Computed values

- Cs$_3$HoSm$_2$Te$_6$ (C2/m, no. 12): DFT-HSE06 (remark: 4f levels left out) computed direct band gap 2.48 eV, bandgap calculated with spin–orbit coupling (SOC) 1.57 eV, computed lowest direct energy gap with spin–orbit effects 2.35 eV
- Cl$_3$FeRb (C2/c, no. 15): DFT-HSE06 computed direct band gap 3.64 eV